Relaxed structures from a DFT study of interstitial C near the interface of nitrided SiO2 on the polar faces of 4H-SiC

They can include metastable forms and reference structures, such as a clean host or a free molecule. Learned potentials proposed many of the starting structures, and made any amorphous part.

A periodic cell (C84H3N13O62Si122, charge +2), relaxed in r2SCAN:
284
Lattice="11.0972 0 0 -0.4268 11.089 0 -0.4669 -0.38 26.8402" pbc="T T T"
C 7.635 3.902 0.415
C 7.957 0.68 0.537
C 2.014 2.053 0.696
N 6.586 3.396 0.663
C 6.347 6.489 0.746
C 3.273 7.293 0.691
C 0.241 8.01 0.672
C 10.212 2.94 0.778
N 4.898 1.277 0.912
C 1.191 5.087 0.868
N 8.37 8.786 0.879
N 5.389 9.55 0.864
N 2.413 10.239 0.938
N 10.518 10.988 0.888
N 4.076 4.296 0.976
N 9.377 5.971 1.009
Si 9.722 1.141 1.322
Si 5.011 7.854 1.274
Si 1.986 8.563 1.337
Si 10.046 9.305 1.296
Si 7.093 9.972 1.261
Si 1.552 0.325 1.358
Si 6.53 1.617 1.366
Si 3.697 2.557 1.372
Si 0.818 3.338 1.43
Si 9.169 4.318 1.447
Si 2.873 5.555 1.45
Si 8.066 7.103 1.416
Si 4.071 10.687 1.372
Si 5.583 4.918 1.507
Si -0.071 6.36 1.494
C 1.565 0.38 3.24
C 9.677 1.141 3.202
C 6.692 1.868 3.192
C 3.698 2.582 3.25
C 8.827 4.107 3.238
C 4.992 7.762 3.189
C 1.987 8.5 3.231
C 10.119 9.246 3.202
C 7.121 10.026 3.177
C 4.127 10.715 3.249
C 0.75 3.34 3.287
C 5.851 4.803 3.288
C 2.87 5.57 3.307
C -0.102 6.311 3.333
C 7.979 7.063 3.271
Si 6.26 0.116 3.884
Si 3.271 0.856 3.901
Si 0.298 1.608 3.892
Si 8.408 2.355 3.856
Si 5.397 3.071 3.903
Si 2.45 3.831 3.932
Si 10.579 4.582 3.935
Si 7.558 5.346 3.907
Si 4.562 6.075 3.927
Si 1.596 6.804 3.947
Si 9.691 7.552 3.921
Si 6.692 8.296 3.871
Si 3.7 8.996 3.881
Si 0.716 9.741 3.883
Si 8.832 10.488 3.851
C 8.402 2.361 5.744
C 8.831 10.484 5.745
C 6.272 0.143 5.768
C 3.283 0.872 5.782
C 0.295 1.61 5.77
C 5.426 3.091 5.773
C 2.445 3.835 5.798
C 10.542 4.573 5.793
C 7.553 5.324 5.776
C 4.581 6.06 5.792
C 1.589 6.795 5.815
C 9.684 7.542 5.792
C 6.691 8.284 5.764
C 3.709 9 5.775
C 0.723 9.738 5.771
Si 1.575 0.371 6.408
Si 9.683 1.115 6.39
Si 6.704 1.863 6.415
Si 3.721 2.597 6.421
Si 0.732 3.334 6.417
Si 8.826 4.086 6.405
Si 5.851 4.82 6.426
Si 2.873 5.562 6.434
Si -0.132 6.312 6.425
Si 7.975 7.052 6.423
Si 4.993 7.786 6.431
Si 2.005 8.518 6.441
Si 10.114 9.264 6.421
Si 7.127 10 6.41
Si 4.134 10.729 6.42
C 1.581 0.369 8.277
C 9.684 1.111 8.261
C 6.705 1.865 8.294
C 3.732 2.605 8.287
C 0.733 3.341 8.284
C 8.824 4.091 8.267
C 5.848 4.822 8.302
C 2.878 5.564 8.297
C -0.136 6.311 8.288
C 7.978 7.045 8.304
C 4.991 7.778 8.309
C 2.004 8.516 8.325
C 10.116 9.265 8.303
C 7.123 9.998 8.293
C 4.138 10.729 8.305
Si -0.121 -0.1 8.94
Si 7.984 0.632 8.937
Si 4.997 1.368 8.944
Si 2.032 2.082 8.895
Si 10.09 2.841 8.871
Si 7.13 3.594 8.94
Si 1.162 5.098 8.901
Si 9.265 5.807 8.94
Si 8.409 8.775 8.945
Si 4.144 4.328 8.957
Si 6.271 6.548 8.951
Si 3.286 7.283 8.969
Si 0.289 8.027 8.962
Si 5.418 9.498 8.953
Si 2.427 10.24 8.965
C 2.044 2.073 10.749
C 10.085 2.84 10.714
C -0.111 -0.092 10.838
C 7.987 0.637 10.827
C 4.993 1.37 10.832
C 7.138 3.6 10.827
C 1.165 5.11 10.754
C 9.27 5.804 10.834
C 6.274 6.547 10.839
C 8.413 8.782 10.832
C 5.413 9.488 10.846
C 4.148 4.331 10.857
C 3.279 7.274 10.866
C 0.278 8.022 10.862
C 2.423 10.235 10.867
Si 0.731 3.338 11.163
Si 9.708 1.148 11.446
Si 6.7 1.876 11.45
Si 8.865 4.067 11.448
Si 7.989 7.051 11.447
Si 1.588 0.399 11.513
Si 3.704 2.604 11.472
Si 5.866 4.825 11.489
Si 2.845 5.544 11.502
Si -0.122 6.28 11.501
Si 4.986 7.755 11.503
Si 1.984 8.5 11.499
Si 10.117 9.285 11.486
Si 7.119 10.003 11.464
Si 4.141 10.731 11.473
C 0.734 3.332 12.884
C 9.726 1.175 13.339
C 6.685 1.888 13.315
C 7.999 7.062 13.307
C 7.112 10.013 13.347
C 3.689 2.615 13.376
C 8.902 4.055 13.362
C 5.906 4.836 13.397
C 2.827 5.507 13.434
C -0.127 6.257 13.449
C 4.97 7.728 13.419
C 1.969 8.49 13.377
C 10.113 9.317 13.392
C 4.139 10.717 13.358
C 1.593 0.42 13.498
Si 0.359 1.843 13.91
Si 8.407 2.363 13.936
Si 2.214 3.739 13.901
Si -0.373 4.387 13.914
Si 7.663 5.335 13.935
Si 3.686 8.989 13.938
Si 6.258 0.164 13.958
Si 3.335 0.892 14.017
Si 5.424 3.132 14
Si 9.677 7.588 13.97
Si 6.7 8.268 13.982
Si 8.806 10.558 13.956
Si 4.554 5.968 14.065
Si 1.569 6.738 14.093
Si 0.719 9.748 14.083
C 0.736 3.303 15.206
O 7.955 5.458 15.548
H 6.711 8.262 15.462
O 3.642 0.973 15.64
O 8.393 2.197 15.575
O 3.491 8.952 15.56
O 8.559 10.743 15.59
N 6.307 0.415 15.701
O 4.56 5.689 15.704
N 9.506 7.781 15.68
N 5.379 3.11 15.759
N 0.739 9.434 15.829
N 1.64 6.803 15.869
Si 7.929 0.76 16.207
Si 5.061 1.47 16.304
H 0.721 3.276 16.294
Si 2.14 8.445 16.305
Si 8.995 6.321 16.443
Si 5.017 4.503 16.742
O 10.369 5.448 16.702
Si -0.619 8.781 16.712
Si 0.62 6.261 17.184
O 6.131 5.173 17.727
O 0.038 7.689 17.735
O 7.93 0.875 17.789
O 3.916 3.939 17.836
O 8.242 6.763 17.773
O 2.605 8.423 17.831
O 9.76 9.695 17.84
O 4.911 1.523 17.921
Si 6.885 6.348 18.534
O 1.171 5.659 18.612
O 5.973 7.68 18.696
Si 4 2.599 18.755
O 0.289 0.651 18.852
O 2.523 1.997 18.992
Si 10.015 10.47 19.23
Si 7.634 0.387 19.289
O 6.037 10.347 19.343
Si 2.485 8.855 19.366
O 2.087 10.422 19.385
Si 1.736 0.739 19.582
Si 5.547 8.839 19.742
O 9.011 -0.241 19.819
O 7.441 5.816 19.954
Si 0.697 6.382 20.023
O 3.961 8.776 20.011
O 10.157 6.222 20.13
O 1.449 7.838 20.107
O 7.425 1.731 20.167
O 4.643 2.823 20.218
O -0.374 9.793 20.569
Si 8.818 5.529 20.752
O 8.938 3.901 20.889
O 6.245 8.447 21.148
O 1.439 0.846 21.192
Si 7.932 2.717 21.354
O 1.207 5.654 21.395
Si 5.139 2.613 21.73
Si 0.222 10.653 21.825
O 6.557 3.374 21.937
O 5.431 1.063 22.147
O 8.594 6.145 22.231
O 7.586 10.44 22.2
O 8.666 1.856 22.535
Si 6.605 9.203 22.505
O 10.543 0.034 22.783
O 3.995 3.108 22.754
O 1.261 9.873 22.809
Si 8.995 0.339 22.993
Si 1.317 5.78 22.988
O 5.302 9.793 23.263
Si 5.266 0.223 23.511
Si 7.744 6.621 23.487
O 2.4 6.895 23.452
O 7.329 8.167 23.474
O 1.835 4.368 23.564
O 6.416 5.701 23.68
O -0.063 6.138 23.753
O 3.713 0.217 23.882
Si 3.19 3.648 24.024
Si 2.038 10.332 24.153
O 8.671 0.058 24.59
O 6.132 0.858 24.772
O 4.215 4.649 24.798
Si 5.308 5.831 24.826
O 8.642 6.542 24.821
O 4.613 7.293 24.799
Si 3.006 7.51 24.803
O 2.59 9.044 24.947
O 1.509 0.104 25.137
O 2.653 2.525 25.072
Si 10.138 6.071 25.09
O -0.058 2.138 25.166
Si 7.585 0.833 25.492
O 8.223 2.386 25.452
O 9.968 4.474 25.465
Si 1.426 1.633 25.646
Si 9.765 2.912 25.788
O 2.505 6.688 26.13
O -0.27 7.162 26.125
O 6.156 5.747 26.227
H 0.788 4.728 26.619

A periodic cell (C84H3N13O62Si122, charge +2), relaxed in r2SCAN:
284
Lattice="11.0972 0 0 -0.4268 11.089 0 -0.4669 -0.38 26.8402" pbc="T T T"
C 9.232 5.182 0.206
C 7.959 0.676 0.555
C 2.014 2.085 0.693
N 9.431 6.345 0.741
C 6.383 6.514 0.742
C 3.304 7.303 0.701
C 0.333 8.112 0.698
C 10.14 2.774 0.816
C 1.202 5.085 0.82
N 4.959 1.349 0.916
N 6.965 3.483 0.929
N 8.386 8.866 0.906
N 5.406 9.565 0.874
N 2.472 10.294 0.937
N 10.56 10.966 0.898
N 4.176 4.291 0.955
Si 9.721 1.042 1.349
Si 5.038 7.859 1.299
Si 10.075 9.332 1.341
Si 7.084 10.037 1.284
Si 1.587 0.347 1.364
Si 6.601 1.818 1.364
Si 3.743 2.592 1.361
Si 0.76 3.327 1.427
Si 8.627 3.796 1.363
Si 5.821 4.76 1.422
Si 2.958 5.525 1.424
Si 2.067 8.623 1.351
Si 4.135 10.758 1.38
Si 0.058 6.437 1.475
Si 8.003 7.238 1.451
C 1.578 0.39 3.242
C 9.674 1.114 3.227
C 6.694 1.836 3.243
C 3.705 2.595 3.247
C 8.817 4.098 3.19
C 4.997 7.771 3.202
C 2.003 8.514 3.232
C 10.128 9.252 3.226
C 7.122 10.028 3.201
C 0.739 3.341 3.271
C 5.851 4.825 3.275
C 2.875 5.568 3.28
C -0.124 6.313 3.277
C 7.994 7.063 3.274
C 4.142 10.732 3.258
Si 6.268 0.131 3.91
Si 3.288 0.873 3.902
Si 0.296 1.605 3.891
Si 8.392 2.335 3.883
Si 5.418 3.085 3.9
Si 2.451 3.833 3.914
Si 10.54 4.566 3.873
Si 7.546 5.327 3.89
Si 4.582 6.062 3.907
Si 1.61 6.803 3.919
Si 9.695 7.56 3.921
Si 6.691 8.303 3.884
Si 3.718 9.012 3.887
Si 0.729 9.753 3.892
Si 8.826 10.481 3.882
C 6.274 0.136 5.792
C 3.289 0.875 5.785
C 0.298 1.611 5.768
C 8.409 2.36 5.763
C 5.428 3.094 5.778
C 2.443 3.836 5.785
C 10.538 4.577 5.753
C 7.559 5.323 5.768
C 4.579 6.061 5.783
C 1.584 6.793 5.79
C 9.69 7.54 5.787
C 6.696 8.28 5.772
C 3.713 9.004 5.779
C 0.728 9.742 5.774
C 8.832 10.479 5.766
Si 1.581 0.376 6.408
Si 9.688 1.114 6.398
Si 6.702 1.863 6.421
Si 3.724 2.602 6.416
Si 0.729 3.341 6.4
Si 8.831 4.09 6.398
Si 5.852 4.823 6.418
Si 2.875 5.562 6.419
Si -0.131 6.303 6.409
Si 7.979 7.046 6.42
Si 4.993 7.781 6.429
Si 2.008 8.518 6.434
Si 10.119 9.261 6.426
Si 7.126 9.997 6.426
Si 4.138 10.731 6.429
C 1.582 0.368 8.277
C 9.687 1.108 8.267
C 6.707 1.865 8.3
C 3.732 2.606 8.285
C 0.732 3.342 8.273
C 8.828 4.092 8.264
C 5.85 4.823 8.299
C 2.878 5.564 8.288
C -0.133 6.307 8.277
C 7.981 7.043 8.303
C 4.992 7.777 8.309
C 2.005 8.512 8.319
C 10.119 9.26 8.306
C 7.125 9.993 8.305
C 4.137 10.728 8.313
Si -0.118 -0.103 8.941
Si 7.985 0.631 8.94
Si 4.996 1.369 8.945
Si 2.032 2.083 8.889
Si 10.092 2.841 8.867
Si 7.132 3.595 8.937
Si 1.163 5.096 8.893
Si 9.268 5.805 8.935
Si 6.273 6.546 8.95
Si 8.412 8.771 8.947
Si 4.145 4.329 8.951
Si 3.288 7.28 8.964
Si 0.292 8.021 8.958
Si 5.418 9.495 8.957
Si 2.428 10.238 8.964
C 2.043 2.071 10.746
C 10.086 2.838 10.712
C 1.166 5.107 10.749
C -0.11 -0.096 10.839
C 7.988 0.634 10.831
C 4.992 1.368 10.834
C 7.14 3.599 10.827
C 9.273 5.801 10.832
C 6.276 6.545 10.839
C 8.414 8.778 10.834
C 5.413 9.485 10.849
C 4.148 4.33 10.854
C 3.28 7.271 10.864
C 0.28 8.017 10.86
C 2.422 10.23 10.868
Si 0.732 3.336 11.159
Si 9.709 1.146 11.443
Si 6.7 1.874 11.449
Si 8.867 4.065 11.444
Si 7.991 7.047 11.446
Si 1.589 0.397 11.51
Si 3.704 2.602 11.469
Si 5.866 4.822 11.486
Si 2.846 5.541 11.499
Si -0.12 6.276 11.497
Si 4.987 7.752 11.503
Si 1.985 8.496 11.498
Si 10.118 9.28 11.485
Si 7.12 10 11.463
Si 4.14 10.728 11.472
C 0.735 3.329 12.882
C 9.726 1.171 13.338
C 6.685 1.884 13.315
C 7.999 7.057 13.308
C 7.112 10.009 13.347
C 3.689 2.611 13.376
C 8.903 4.051 13.36
C 5.905 4.831 13.398
C 2.827 5.503 13.435
C -0.126 6.253 13.449
C 4.97 7.723 13.422
C 1.969 8.486 13.38
C 10.113 9.311 13.392
C 4.138 10.713 13.359
C 1.592 0.417 13.497
Si 0.359 1.839 13.908
Si 8.408 2.359 13.933
Si 2.214 3.735 13.9
Si -0.373 4.382 13.91
Si 7.664 5.329 13.934
Si 3.686 8.985 13.94
Si 6.257 0.16 13.957
Si 3.334 0.888 14.016
Si 5.423 3.127 13.998
Si 9.677 7.581 13.967
Si 6.701 8.264 13.982
Si 8.806 10.554 13.952
Si 4.554 5.963 14.066
Si 1.57 6.733 14.095
Si 0.718 9.744 14.079
C 0.736 3.299 15.203
O 7.958 5.446 15.549
H 6.714 8.257 15.463
O 3.639 0.967 15.641
O 8.392 2.193 15.572
O 3.49 8.947 15.564
O 8.56 10.739 15.588
N 6.306 0.409 15.702
O 4.558 5.681 15.707
N 9.508 7.768 15.681
N 5.375 3.102 15.761
N 0.735 9.43 15.828
N 1.641 6.801 15.877
Si 7.93 0.755 16.201
Si 5.059 1.462 16.304
H 0.719 3.272 16.292
Si 2.136 8.447 16.305
Si 8.998 6.308 16.443
Si 5.013 4.493 16.741
O 10.375 5.439 16.713
Si -0.621 8.772 16.707
Si 0.622 6.258 17.191
O 6.127 5.16 17.731
O 0.038 7.687 17.741
O 7.937 0.867 17.783
O 3.916 3.93 17.844
O 8.246 6.741 17.779
O 2.587 8.449 17.837
O 9.747 9.683 17.832
O 4.906 1.512 17.923
Si 6.881 6.34 18.527
O 1.165 5.662 18.631
O 5.974 7.678 18.673
O 0.301 0.63 18.834
Si 4.006 2.591 18.764
O 2.527 1.997 19.024
Si 10.015 10.458 19.215
Si 7.642 0.383 19.282
O 6.042 10.345 19.338
Si 2.484 8.858 19.377
O 2.098 10.426 19.441
Si 1.728 0.739 19.597
Si 5.549 8.834 19.721
O 9.018 -0.244 19.817
O 7.421 5.822 19.965
Si 0.668 6.401 20.024
O 3.967 8.765 20.003
O 10.125 6.256 20.087
O 1.459 7.831 20.126
O 7.446 1.736 20.153
O 4.662 2.818 20.224
O -0.38 9.775 20.555
Si 8.814 5.539 20.732
O 8.961 3.915 20.877
O 6.246 8.43 21.127
O 1.38 0.856 21.199
Si 7.969 2.714 21.339
O 1.078 5.679 21.443
Si 5.19 2.594 21.722
Si 0.188 10.643 21.819
O 6.599 3.369 21.928
O 5.464 1.04 22.13
O 8.639 6.162 22.225
O 7.517 10.476 22.169
O 8.706 1.851 22.515
Si 6.568 9.217 22.474
O 10.498 -0.03 22.786
O 4.093 3.082 22.793
O 1.234 9.88 22.808
Si 8.957 0.322 22.988
Si 1.295 5.725 23.02
O 5.249 9.768 23.229
Si 7.748 6.663 23.441
O 7.344 8.206 23.438
Si 5.247 0.208 23.494
O 1.961 4.355 23.482
O 2.197 6.966 23.509
O 6.446 5.735 23.673
O 3.686 0.247 23.842
O -0.08 5.795 23.939
Si 3.286 3.654 24.037
Si 2.002 10.386 24.141
O 8.63 0.003 24.577
O 4.551 7.315 24.642
O 6.104 0.801 24.772
O 4.269 4.68 24.814
Si 5.321 5.897 24.812
O 8.671 6.634 24.788
Si 2.96 7.563 24.794
O 2.552 9.103 24.954
O 1.45 0.21 25.071
O 2.699 2.57 25.093
O -0.009 2.409 25.181
Si 10.153 6.298 25.157
O 8.217 2.318 25.363
Si 7.548 0.781 25.507
Si 1.45 1.718 25.657
Si 9.681 2.717 25.881
O 9.556 4.537 25.967
O 2.534 6.728 26.133
O -0.193 7.355 26.112
O 6.19 5.939 26.187
H 0.832 4.724 26.569

A periodic cell (C84H3N13O62Si122, charge +2), relaxed in r2SCAN:
284
Lattice="11.0972 0 0 -0.4268 11.089 0 -0.4669 -0.38 26.8402" pbc="T T T"
C 7.965 0.69 0.524
C 2.017 2.065 0.7
N 7.15 4.261 0.726
C 3.284 7.263 0.687
C 0.206 7.979 0.667
C 10.108 2.971 0.789
C 6.341 6.481 0.832
N 4.948 1.314 0.912
C 1.211 5.073 0.865
N 8.36 8.777 0.896
N 5.39 9.543 0.853
N 2.419 10.234 0.929
N 10.516 10.992 0.894
N 4.194 4.291 1.024
N 9.311 5.919 1.012
Si 5.014 7.838 1.247
Si 9.715 1.16 1.319
Si 1.98 8.543 1.323
Si 10.048 9.307 1.307
Si 7.085 9.967 1.267
Si 1.556 0.331 1.359
Si 6.579 1.583 1.395
Si 3.724 2.582 1.388
Si 0.756 3.345 1.421
Si 8.864 4.268 1.427
Si 4.079 10.69 1.361
Si 2.916 5.524 1.459
Si -0.112 6.305 1.479
Si 8.086 7.106 1.473
Si 5.728 4.857 1.66
C 1.562 0.38 3.241
C 9.666 1.144 3.206
C 6.694 1.903 3.196
C 4.988 7.764 3.179
C 1.979 8.495 3.22
C 10.112 9.249 3.209
C 7.114 10.031 3.18
C 4.122 10.724 3.24
C 3.696 2.583 3.266
C 0.733 3.339 3.284
C 8.804 4.109 3.272
C 2.87 5.566 3.314
C -0.12 6.302 3.323
C 7.975 7.066 3.31
C 5.84 4.813 3.425
Si 6.25 0.116 3.882
Si 3.264 0.861 3.904
Si 0.29 1.611 3.891
Si 8.412 2.371 3.88
Si 5.383 3.075 3.947
Si 2.434 3.83 3.933
Si 10.546 4.573 3.927
Si 1.582 6.794 3.934
Si 9.694 7.552 3.932
Si 6.68 8.299 3.883
Si 3.695 8.995 3.87
Si 0.713 9.742 3.881
Si 8.828 10.495 3.856
Si 7.56 5.342 3.971
Si 4.549 6.083 3.961
C 8.826 10.486 5.749
C 6.267 0.151 5.766
C 3.277 0.873 5.785
C 0.289 1.611 5.772
C 8.397 2.361 5.764
C 5.419 3.086 5.806
C 2.438 3.836 5.803
C 10.536 4.574 5.795
C 7.553 5.331 5.824
C 4.567 6.072 5.82
C 1.579 6.795 5.809
C 9.681 7.545 5.802
C 6.682 8.287 5.775
C 3.703 9.004 5.768
C 0.718 9.739 5.77
Si 1.568 0.372 6.409
Si 9.68 1.117 6.398
Si 6.701 1.865 6.432
Si 3.711 2.597 6.433
Si 0.724 3.337 6.419
Si 8.828 4.088 6.424
Si 5.843 4.827 6.446
Si 2.861 5.565 6.441
Si -0.137 6.309 6.427
Si 7.973 7.06 6.441
Si 4.984 7.793 6.442
Si 1.998 8.518 6.436
Si 10.111 9.266 6.424
Si 7.123 10.004 6.414
Si 4.127 10.732 6.419
C 1.576 0.37 8.278
C 9.682 1.111 8.268
C 6.703 1.866 8.306
C 3.724 2.606 8.295
C 0.727 3.341 8.288
C 8.822 4.091 8.283
C 5.841 4.824 8.317
C 2.87 5.565 8.304
C -0.141 6.312 8.291
C 7.975 7.052 8.318
C 4.986 7.784 8.317
C 2 8.517 8.322
C 10.112 9.267 8.306
C 7.119 10.002 8.297
C 4.135 10.732 8.304
Si -0.124 -0.099 8.944
Si 7.982 0.634 8.945
Si 4.992 1.371 8.948
Si 2.025 2.083 8.899
Si 10.088 2.841 8.879
Si 7.127 3.597 8.95
Si 1.155 5.099 8.905
Si 9.262 5.809 8.947
Si 4.137 4.33 8.963
Si 6.266 6.552 8.96
Si 3.281 7.285 8.971
Si 0.285 8.027 8.963
Si 8.407 8.779 8.951
Si 5.415 9.501 8.957
Si 2.423 10.242 8.962
C 10.083 2.84 10.721
C -0.114 -0.091 10.841
C 7.986 0.638 10.833
C 4.99 1.372 10.833
C 2.039 2.074 10.752
C 7.136 3.602 10.834
C 1.16 5.111 10.757
C 9.268 5.805 10.84
C 6.272 6.549 10.845
C 8.411 8.785 10.836
C 5.412 9.49 10.848
C 4.144 4.333 10.86
C 3.276 7.276 10.866
C 0.276 8.023 10.862
C 2.421 10.237 10.864
Si 0.728 3.339 11.166
Si 1.585 0.4 11.512
Si 9.706 1.148 11.451
Si 6.698 1.877 11.452
Si 3.701 2.605 11.472
Si 8.863 4.068 11.453
Si 5.863 4.826 11.491
Si 2.841 5.545 11.501
Si -0.124 6.281 11.502
Si 7.987 7.053 11.451
Si 4.984 7.757 11.504
Si 1.982 8.503 11.495
Si 10.115 9.287 11.488
Si 7.118 10.004 11.467
Si 4.138 10.732 11.469
C 0.732 3.333 12.887
C 9.724 1.175 13.345
C 6.684 1.888 13.315
C 7.999 7.064 13.311
C 7.112 10.012 13.349
C 3.688 2.616 13.373
C 8.901 4.055 13.366
C 5.904 4.836 13.399
C 2.825 5.508 13.429
C -0.128 6.259 13.449
C 4.969 7.728 13.418
C 1.969 8.494 13.372
C 10.113 9.319 13.393
C 4.138 10.718 13.351
C 1.59 0.421 13.493
Si 0.358 1.843 13.912
Si 8.405 2.363 13.939
Si 2.213 3.741 13.901
Si -0.374 4.388 13.916
Si 7.663 5.336 13.937
Si 3.687 8.991 13.931
Si 6.258 0.163 13.953
Si 3.332 0.891 14.006
Si 5.423 3.131 13.996
Si 9.678 7.59 13.969
Si 6.698 8.268 13.984
Si 8.805 10.558 13.961
Si 4.55 5.968 14.062
Si 1.571 6.742 14.082
Si 0.72 9.75 14.079
C 0.738 3.304 15.208
O 7.957 5.458 15.549
H 6.708 8.262 15.464
O 3.634 0.967 15.627
O 8.387 2.196 15.578
O 3.498 8.959 15.553
O 8.556 10.744 15.596
N 6.305 0.407 15.695
O 4.547 5.68 15.699
N 9.512 7.785 15.68
N 5.376 3.101 15.754
N 0.747 9.437 15.825
N 1.65 6.809 15.853
Si 7.924 0.759 16.21
Si 5.054 1.457 16.286
H 0.724 3.278 16.297
Si 2.15 8.45 16.297
Si 8.997 6.325 16.44
Si 5.007 4.494 16.733
O 10.372 5.451 16.698
Si -0.607 8.781 16.708
Si 0.635 6.258 17.16
O 6.112 5.178 17.718
O 0.056 7.685 17.724
O 7.916 0.882 17.792
O 3.909 3.918 17.824
O 8.228 6.773 17.761
O 2.627 8.43 17.82
O 9.782 9.695 17.842
O 4.885 1.486 17.897
Si 6.87 6.355 18.517
O 1.222 5.659 18.572
Si 3.996 2.572 18.731
O 5.963 7.687 18.701
O 0.284 0.656 18.884
O 2.519 1.998 19.026
Si 10.018 10.462 19.237
Si 7.632 0.389 19.293
O 6.029 10.355 19.345
Si 2.492 8.858 19.354
O 2.087 10.422 19.377
Si 1.734 0.733 19.606
Si 5.546 8.848 19.748
O 9.005 -0.261 19.805
O 7.432 5.815 19.933
O 10.17 6.169 19.992
Si 0.706 6.382 19.967
O 3.96 8.778 20.022
O 1.448 7.84 20.079
O 7.434 1.729 20.182
O 4.713 2.773 20.159
O -0.38 9.777 20.578
Si 8.839 5.535 20.678
O 8.89 3.918 20.908
O 1.45 0.811 21.22
O 6.256 8.466 21.155
Si 7.911 2.715 21.381
O 1.169 5.684 21.367
Si 5.115 2.498 21.682
Si 0.216 10.624 21.845
O 6.502 3.295 21.991
O 5.424 0.956 22.112
O 8.734 6.26 22.119
O 7.547 10.534 22.153
O 8.703 1.887 22.542
Si 6.65 9.249 22.489
O 3.841 2.9 22.595
O 10.532 0.01 22.793
O 1.243 9.829 22.835
Si 8.991 0.36 22.997
Si 1.282 5.751 22.961
O 6.374 5.913 23.232
Si 7.809 6.704 23.325
O 5.35 9.744 23.319
O 1.717 4.273 23.438
O 7.513 8.271 23.415
Si 5.274 0.174 23.517
O 2.441 6.784 23.459
Si 3.075 3.531 23.843
O -0.066 6.155 23.757
O 3.722 0.154 23.886
Si 2.048 10.274 24.17
O 4.16 4.614 24.401
Si 5.303 5.716 24.387
O 8.631 0.03 24.573
O 8.568 6.42 24.722
O 6.115 0.87 24.755
O 4.672 7.136 24.825
Si 3.049 7.42 24.802
O 2.645 8.965 24.916
O 2.614 2.505 25.013
Si 10.094 6.044 25.066
O 1.533 0.064 25.16
O -0.081 2.101 25.209
O 8.233 2.382 25.373
Si 7.577 0.873 25.464
O 9.987 4.46 25.463
O 6.341 4.967 25.527
Si 1.413 1.606 25.651
Si 9.727 2.9 25.797
O 2.516 6.632 26.13
O -0.366 7.161 26.108
H 0.799 4.714 26.616
C 6.331 5.035 26.774
